Computed values

## TiZrMo4 in #216
HSE06 results
density of states within about 0.2 eV of the Fermi level: 0.394 states/eV per atom

## MgB in #166
vdW-DF-cx results
density of states within about 0.2 eV of the Fermi level: 0.227 states/eV per atom
mean Fermi velocity: 7.050 10⁵ m/s

## Ca2O2Cl3 in C2/m
r2SCAN results
density of states within about 0.2 eV of the Fermi level: 0.632 states/eV per atom

## Ga2Al2NSb3 in #160
r2SCAN results
density of states within about 0.2 eV of the Fermi level: 0.147 states/eV per atom

## HfAuCd2 in #216
LDA (VWN) results
density of states within about 0.2 eV of the Fermi level: 0.391 states/eV per atom
mean Fermi velocity: 6.365 10⁵ m/s

## Y2Pt3Si in #166, on the lattice of Y2Rh3Si
LDA results
density of states within about 0.2 eV of the Fermi level: 0.436 states/eV per atom

## Re5Ga in #65
HSE06 results
density of states within about 0.2 eV of the Fermi level: 0.655 states/eV per atom

## PdCuZn2 in #123
HLE17 results
density of states within about 0.2 eV of the Fermi level: 0.290 states/eV per atom
mean Fermi velocity: 10.19 10⁵ m/s